Calculations on TiReS3Se (space group P3m1) (at 1.5 GPa) with PBE+D3(BJ) yield a N(E) within ~0.2 eV of EF of 0.672 states/eV per atom.

Calculations on half-Heusler TiNiSi with WC yield a formation enthalpy of -0.81 eV per atom.

Calculations on TiCuAl (space group P3m1) with r²SCAN yield a bulk modulus K of 115 GPa.

With GGA-PBE, we obtain for Ir1 O4 W1 (space group P-6m2, #187) (remark: doubtful: it includes the strain energy of another functional's geometry) a formation enthalpy of -0.79 eV per atom.

With GGA-PBE, we obtain for Fe2Pt3Ni3 (space group Cmmm) (+1.5% uniaxial strain along [010]) a unit-cell parameter a of 7.551 Å, a lattice constant b of 7.721 Å, a c lattice constant of 3.623 Å, a theoretical density of 13.72 g/cc, a mean nearest-neighbour distance of 2.593 Å and a distance from platinum to the closest atom in its first coordination shell of 2.617 Å.

With GGA-PBE, we obtain for ordered LiTa0.5Nb0.5O3 (space group R3, #146) (biaxially strained by +1% in the (11-20) plane) a volume of 11.0 A^3/atom.

With GGA-PBE, we obtain for Ga2 N3 Sc1 (space group P3m1, #156) a minimum optical phonon frequency ω_min at the Γ point (imaginary modes negative) of 99.96 cm⁻¹.

With GGA-PBEsol, we obtain for Rb2AuCuO4 (space group Amm2) (on the lattice of Cs2AuCuO4) a calculated minimum direct band gap of 1.048 eV.

Calculations on Co2 Ni6 Pd3 Pt1 (space group Pmm2, #25) with LDA yield a N(E) within ~0.4 eV of EF of 1.487 states/eV per atom, an electron spin polarization in an energy window around EF of -64.36 % and a largest atomic spin magnetic moment of 1.862 μ_B.

Calculations on TaV2N3 (space group P-6m2) with AM05 (remark: doubtful) yield a N(E) within ~0.2 eV of EF of 0.118 states/eV per atom.

With r²SCAN, we obtain for ordered Hf0.5Zr0.5Se2 (space group I-4m2, #119) a bulk modulus K of 47 GPa.

Calculations on B3 Ru2 (space group P63/mmc, #194) (biaxially strained by -0.5% in the (0001) plane) with LDA yield a N(E) within ~0.2 eV of EF of 0.203 states/eV per atom, a strain energy per atom of 0.986 meV per atom and an average in-plane normal stress (+ tensile, − compressive) of -3.395 GPa.